Calculated properties

MACE-MPA-0 (machine-learned potential) run on Pd₇ScP₂ (I4/mmm, #139), neutral missing Pd atom (4-fold site), 30-atom host supercell, chemical potentials taken from the elemental phases finished: E_form = 1.00 eV
r²SCAN+D3(BJ)+SOC run on RhZrAs (Pnma, #62), (010) face, thickness t = 3.9 Å (remark: doubtful: it includes the strain energy of another functional's geometry) finished: surface formation energy = 2.13 J/m²
HSE06+D3(BJ) run on Mo₃TaSe₆Te₂ (Cm, #8) (remark: doubtful: it includes the strain energy of another functional's geometry) finished: heat of formation = -0.64 eV atom⁻¹
HSE run on SrBa₂S₃ (P3̄m1, #164), (101̄0) face, thickness t = 11.4 Å finished: electron affinity = 2.13 eV
GGA-PBEsol run on ordered LiTa₁.₇₅Nb₁.₂₅O₈ (P1, #1) finished: polycrystalline shear modulus in the Voigt-Reuss-Hill approximation = 63.01 GPa, E_VRH = 158.9 GPa, max. Γ phonon freq. (computed cell) = 905.0 cm⁻¹, alloy formation enthalpy from the P21/c parent compounds LiNb₃O₈ and LiTa₃O₈ = -0.592 meV per atom, Hill-averaged Poisson ratio = 0.261, polycrystalline longitudinal sound velocity = 5.313 km s⁻¹
r²SCAN+SOC run on NaFeH3 (P63/mmc), Li substituting for Fe, 1 in 6 finished: density of states N(E) averaged over approximately E_F ± 0.4 eV = 0.217 states/eV per atom, total spin magnetic moment of the cell = 8.998 μ_B, maximum spin magnetic moment on a single atom = 3.293 μ_B, maximum magnitude of the site-projected orbital moment = 0.271 μ_B
r²SCAN+D3(BJ) run on TaTe2H (R3m), neutral Te vacancy (site 1 of 2), 28-atom cell, from the pure elements finished: E_form = 2.24 eV
HSE run on L12 PdCu3 (Pm-3m) finished: density of states N(E) averaged over approximately E_F ± 0.4 eV = 0.247 states/eV per atom
GGA-PBEsol run on Ti4NbGa3 (I4/mcm) (remark: without LO-TO splitting) finished: highest phonon wavenumber at q = 0 (without LO–TO splitting) = 301 cm⁻¹
GGA-PBEsol run on Zn₃CoTi₄ (P4/mmm, #123), (110) face, thickness t = 8.5 Å finished: magnetic moment per atom = 0.27 μ_B/atom
r²SCAN run on Al₆Cu₆Ti (C2/m, #12), Pb-for-Al substitution (site 2 of 3), sublattice concentration 1/12 finished: unit-cell parameter a = 9.874 Å, unit-cell parameter b = 8.489 Å, c lattice constant = 5.043 Å, mean distance between the dopant and its 14 nearest neighbours = 2.912 Å, relative change in volume per atom = 3.265 %
GGA-PBEsol run on Ni₄BaO₈ (R3̄m, #166), Bi-for-Ni substitution (site 1 of 2), x_Bi = 6.25% finished: density of states N(E) averaged over approximately E_F ± 0.4 eV = 0.462 states/eV per atom, spin polarization near the Fermi level = 46.19 %, total spin magnetic moment of the cell = 8.994 μ_B, maximum spin magnetic moment on a single atom = 0.681 μ_B
HSE run on Ba2HoNbO6 (Fm-3m), (110) surface, 11.9 Å film finished: electron affinity = 2.45 eV
AM05 run on ZnNiPt₂ (I4/mmm, #139), (100) face, thickness t = 7.8 Å finished: work function φ = 4.74 eV
PET-MAD-S 1.6 (machine-learned potential) run on Na₃TeF (Pm3̄m, #221) finished: atomic volume = 19.9 A^3/atom
WC run on NaLiTeF6 (P312) finished: heat of formation = -2.41 eV atom⁻¹
GGA-PBEsol run on NiPdPtMo (P4mm, #99), neutral Pt-on-Ni antisite, 32-atom host supercell, chemical potentials taken from the elemental phases finished: E_form = -0.34 eV
r²SCAN run on CuPtZr₄ (I422, #97), (100) face, thickness t = 10.0 Å finished: surface formation energy = 1.92 J/m²
GGA-PBEsol run on Sn₂Au₃Sb, thin film exposing the (110) face, approximately 13 Å thick, indexed in the ordered unit cell, with Si on the outermost Sn sites finished: work function φ = 4.90 eV
r²SCAN+SOC run on ZnPt₂MgSr (I4̄m2, #119), (100) face, thickness t = 4.2 Å finished: work function φ = 3.25 eV
PET-OMAD-S (machine-learned potential) run on MoNbTa₄ (Amm2, #38) finished: atomic volume = 17.2 A^3/atom
r²SCAN+D3(BJ)-ATM run on ordered In₀.₂Al₀.₈P₀.₈Sb₀.₂ (R3m, #160), neutral missing Sb atom, 40 atoms/cell finished: calculated energy gap between occupied and unoccupied states = 0.039 eV
HSE run on ordered NbAs₀.₂₅P₀.₇₅ (Cm, #8), C-for-As substitution (site 1 of 2), sublattice concentration 1/4 (remark: doubtful: the average over energy may be far from the value at the Fermi level itself, and can even change the other way) finished: density of states N(E) averaged over approximately E_F ± 0.4 eV = 0.209 states/eV per atom
SevenNet-l3i5 (machine-learned potential) run on MoMnIrSi (F-43m) finished: polycrystalline shear modulus in the Voigt-Reuss-Hill approximation = 59.94 GPa, E_VRH = 164.9 GPa, elastic stiffness coefficient c11 = 258.3 GPa, elastic stiffness coefficient c12 = 201.3 GPa, elastic stiffness coefficient c44 = 98.07 GPa, Hill-averaged Poisson ratio = 0.375
HSE06+D3 run on ordered Ga₀.₅Al₀.₅Se₀.₅S₀.₅ (P3̄m1, #164) finished: unit-cell parameter a = 3.654 Å, c lattice constant = 16.19 Å, ρ = 3.686 g/cm3, average distance from each atom to its closest neighbor = 2.383 Å
HSE run on Sc3Pt2Al (C2/m), Ga substituting for Al, 1 in 6 finished: density of states N(E) averaged over approximately E_F ± 0.4 eV = 0.475 states/eV per atom
r²SCAN run on Ga3AlP2SbAs (P1) finished: CBM effective mass = 0.14 m_e
DFT-LDA run on CdAg₄Ge₂S₇ (Cc, #9), Bi-for-Ge substitution (site 1 of 2), sublattice concentration 1/4 (remark: doubtful: it includes the strain energy of another functional's geometry) finished: substitution energy E_sub = 1.41 eV
r²SCAN+rVV10 run on ScSbSe (P4/nmm, #129), (110) face, thickness t = 10.7 Å finished: surface formation energy = 0.61 J/m²
rev-vdW-DF2 run on Co₂YSi₂ (I4/mmm, #139), (100) face, thickness t = 11.5 Å (remark: doubtful: it includes the strain energy of another functional's geometry) finished: surface formation energy = 2.39 J/m²
r²SCAN run on AlAu₂Zr (Fm3̄m, #225), Nb-for-Zr substitution, sublattice concentration 1/8 finished: substitution energy E_sub = 1.99 eV
HSEsol run on corundum-type V₂O₃ (R3̄c, #167), Pt-for-vanadium substitution, sublattice concentration 1/16 finished: density of states N(E) averaged over approximately E_F ± 0.4 eV = 0.195 states/eV per atom, spin polarization near the Fermi level = 71.41 %, total spin magnetic moment of the cell = 27 μ_B, maximum spin magnetic moment on a single atom = 1.639 μ_B